Simulation summary

| Crystal | Case | Method | Remark | Adsorption energy (negative if bound) [eV] |
|---|---|---|---|---|
| α-quartz SiO2(0001) with 9.7 F per nm² and adsorbed H2O | undissociated, 0.70 molecules/nm² | RPA@PBEsol//r²SCAN+rVV10 | not checked against measurements | -0.23 |